First-principles data

compound & case & method & remark & result \\
\hline
alpha-cristobalite SiO$_2$ (101) surface carrying 4.9 × 10¹⁴ single silanols/cm² & band of the rock of CH3 bonded to two Al (mixed with the Si-O stretch of OH bonded to Al and Si; the higher in wavenumber of 2 such; one mode per cell) at the reacting site after the step O-SiMe3* + Al2Me6 → O-Al2Me5* + SiMe4 (earlier: SiMe3(NMe2) binds at O-H and loses NMe2 as HNMe2), 1.6 nm² per periodic cell & r2SCAN+rVV10 & such values missed their lab check in r2SCAN+rVV10; the product may have lower forms & ω$_{harm}$ 848 1/cm \\
(0001) surface of β-Si$_3$N$_4$ bearing 6.0 NH$_2$ and 6.0 NH per square nanometer & band of the N-H stretch of hydrogen-bonded NH bonded to two Si (one mode per cell) at the reacting site after the step Ru(chd)(CO)3 → Ru(chd)(CO)2* + CO (chd = 1,3-cyclohexadiene), 1.5 nm² per periodic cell & rev-vdW-DF2 & such values missed their lab check in r2SCAN+rVV10; the product may have lower forms & ω$_{harm}$ 3384 1/cm \\
corundum (Al$_2$O$_3$) & oxygen-oxygen pair (O$_{i}$–O$_{i}$), charge +2, C1 symmetry, local vibrational mode: the highest of 2, mainly a stretch of O-O & PBEsol at r2SCAN's lattice & its lab check passed, but had no case like this & harmonic vibrational wavenumber 1090 1/cm \\
dimerized Si(100)-(2×1) slab with one Si–OH and one Si–H bond per dimer (all Si–OH on the same side of the row) & band of the bend of OH bonded to Si (mixed with the Si-O stretch of OH bonded to Si; motion of the slab's own bonds; the lower in wavenumber of 2 such; one mode per cell) at the reacting site before the step O-H* + O-MoO2Cl* → (O)2MoO2* + HCl (earlier: MoO2Cl2 binds at O-H and loses Cl as HCl), 1.2 nm² per periodic cell & r2SCAN+rVV10 & - & ω$_{harm}$ 897 1/cm \\